{"compound": "EuIr₂Si₂", "space_group": "No. 139", "method": "r2SCAN meta-GGA", "remark": "the magnetic order is undecided", "magnetic moment [μB per atom]": 0.00}
{"compound": "Na₅GaGe₂", "space_group": "No. 72", "method": "r2SCAN meta-GGA", "magnetic moment [μB per atom]": 0.00}